formula	case	method	remark	result
a free-standing (101) film of 6 cation layers cut from tetragonal (P42/nmc) Hf0.5Zr0.5O2	indexed on a 3.6 × 3.6 × 5.2 Å cell, Hf and Zr in alternate planes, bare, doped with 2 In for Hf and 1 O vacancy per 45 Å² cell, dopants in the second cation layer	r2SCAN+rVV10	not checked against measurements; the doped film is only metastable	dopant solution energy per In atom, bixbyite In2O3 consumed and monoclinic HfO2 released 0.137 eV per In; ΔE_vac(doped) − ΔE_vac(undoped) with ΔE_vac taken as dopant-side face minus far face -0.96 eV
a free-standing (10-10) film of 6 cation layers cut from wurtzite (P63mc) AlN	3×2 cell, bare, doped with 1 In for Al per 92 Å² cell, dopants in the middle layers	r2SCAN+rVV10	not checked against measurements	solution energy (taking up wurtzite InN and giving off wurtzite AlN) 0.617 eV per In; absolute value of the change in the vacuum potential jump on dopant incorporation 0.04 eV